| Compound | Space group | System | Functional | Remark | Electron affinity [eV] |
|---|---|---|---|---|---|
| PbS₂Zn | Cm | (010)-oriented surface, 3.8 Å film | PW91 | doubtful: the cells may differ in a second way, such as a distortion that only some of them made, so their differences needn't come from the stated change | 3.07 |